At the r²SCAN level, Li<sub>3</sub>BeH<sub>5</sub> [P-43m] shows a computed band gap of 3.6 eV.
According to HSE, Cs<sub>2</sub>AgYBr<sub>6</sub> [Fm-3m] has a computed band gap of 4.6 eV.
At the HSE level, SrHgCdF6 [P-6] shows a computed band gap of 4.8 eV.
At the GGA-PBE level, ReNF [I4/m] shows a computed band gap of 0.0 eV.
At the r²SCAN level, VIBr [Pnma] shows a computed band gap of 1.7 eV.
According to HSE, GaZrSe<sub>3</sub> [P3m1] has a computed band gap of 0.7 eV.
According to HSE, BaAlGeH [P3m1] has a computed band gap of 1.2 eV.
At the r2SCAN+rVV10 level, GdPt<sub>2</sub>Si<sub>2</sub> [P4/nmm] shows a computed band gap of 0.0 eV.
According to r²SCAN, CrTiSbO<sub>6</sub> [P4<sub>2</sub>nm] has a computed band gap of 1.6 eV.
According to r2SCAN+rVV10, CsVF<sub>6</sub> [F-43m] has a computed band gap of 3.8 eV.
At the HSE level, Ta<sub>2</sub>Nb<sub>3</sub>As<sub>2</sub>P<sub>3</sub> [P6<sub>3</sub>/mmc] shows a computed band gap of 0.0 eV.
According to r2SCAN+rVV10, K3AgAu2Bi2 [C2/m] has a computed band gap of 0.9 eV.
At the HSE level, La<sub>4</sub>O<sub>4</sub>(O<sub>2</sub>)F<sub>2</sub> [Cmm2] shows a computed band gap of 4.3 eV.
According to HSE06+D3, CsLa<sub>2</sub>Br<sub>4</sub>Cl [I4/mcm] has a computed band gap of 0.8 eV.
According to HSE, NaCaBi [F-43m] has a computed band gap of 1.5 eV.
At the DD-RSH-CAM level, Ca<sub>3</sub>C<sub>3</sub>Cl<sub>2</sub> [C2/m] shows a computed band gap of 2.9 eV.
According to HSE, CaPbF6 [R-3] has a computed band gap of 5.8 eV.
According to r²SCAN, Pd<sub>2</sub>Cu [I4/mmm] has a computed band gap of 0.0 eV.
According to HSE, NaZr<sub>2</sub>(AsO<sub>4</sub>)<sub>3</sub> [R-3c] has a computed band gap of 6.0 eV.
At the r²SCAN level, Na2Ta3Se9 [Imm2] shows a computed band gap of 0.0 eV.
According to r2SCAN+rVV10, CsRb<sub>2</sub>P [Cmcm] has a computed band gap of 1.5 eV.
According to GGA-PBE, Sb<sub>8</sub>Te<sub>3</sub> [R-3m] has a computed band gap of 0.0 eV.
According to HSE, CsBa<sub>2</sub>InPa<sub>2</sub>O<sub>9</sub> [P-3m1] has a computed band gap of 5.1 eV.
At the GGA-PBE level, TbCo2Ge2 (terbium cobalt germanide) [I4/mmm, No. 139] (remark: 4f levels left out) shows a computed band gap of 0.0 eV.